formula & case & theory & remark & result \\
\hline
oxygen vacancy in amorphous mixed In–Si oxide, metal ratio In:Si = 5:1 & site-averaged value & HSE06 (relaxed in HSE06) & a learned potential made the glass; probably too shallow; leaves out levels buried in the valence band, so may be too shallow; some of its traps are shallow in r2SCAN, and may ionise in a larger cell & occupied KS defect level relative to the CBM, charge state 0 -1.35 eV \\
interstitial H in amorphous In-Al-Zn oxide (In:Al:Zn = 3:1:2) & mean over sites & DFT-r2SCAN & a learned potential made the glass; not checked against measurements; leaves out levels buried in the valence band, so may be too shallow; some of its traps are shallow in r2SCAN, and may ionise in a larger cell & KS defect level (filled) relative to CBM, q = -1, hydroxyl configuration beside two trapped electrons -0.21 eV \\
H interstitial in amorphous In-Hf-Zn-O (In:Hf:Zn = 3:1:2) & site-averaged value & DD-PBE0 & a learned potential made the glass; not checked against measurements; leaves out levels buried in the valence band, so may be too shallow; some of its traps are shallow in r2SCAN, and may ionise in a larger cell & KS defect level (filled) relative to CBM, q = -1, hydroxyl configuration beside two trapped electrons -1.78 eV \\
oxygen vacancy in amorphous mixed In–Sn oxide, metal ratio In:Sn = 5:1 & site-averaged value & HSE06 (relaxed in HSE06) & a learned potential made the glass; probably too shallow; leaves out levels buried in the valence band, so may be too shallow; some of its traps are shallow in r2SCAN, and may ionise in a larger cell & occupied KS defect level relative to the CBM, charge state 0 -0.80 eV \\